Computed values

Task: estimate the B1WC result for GaAlSe2 (P-6m2).
Answer: calculated smallest direct gap 2.246 eV

Q: What does PBEsol+D3(BJ) give for NaClF (I4/mmm) (+1.6% (110) biaxial strain)?
A: The calculated smallest direct gap is 1.966 eV.

Task: estimate the DFT (LDA) result for Ba3W2O9 (R-3m) (at 1.5 GPa).
Answer: calculated smallest direct gap 2.683 eV

Q: What does r2SCAN+D3(BJ) give for monoclinic AlNbO4 (C2/m) (uniaxial [010] strain of +1.5%, laterally clamped)?
A: The calculated smallest direct gap is 4.223 eV.

Task: estimate the B1WC result for SiC (P3m1) (uniaxial [1-100] strain of +2%, laterally clamped).
Answer: calculated smallest direct gap 3.821 eV and median energy of the optical transitions 8.514 eV
As measured, unstrained SiC (3C, F-43m) has a smallest direct gap of 6.0 eV (298 K).

Task: estimate the LAK result for SnGe2SiSe8 (P-4) (+1% biaxial strain in the (100) plane, other dimensions held).
Answer: calculated smallest direct gap 2.442 eV

Q: What does DFT-HSE06 give for Tl2SCl4Br2 (I4/mmm)?
A: The calculated smallest direct gap is 2.860 eV.

Task: estimate the SCAN0 result for Al4NP2As (P3m1).
Answer: calculated smallest direct gap 1.413 eV